Simulation summary

At the HSE06 hybrid DFT level, the (100) surface of ScNbPt2Sn2 (Pmn21) (4.4 Å film) shows an ionization potential (IP) of 4.35 eV.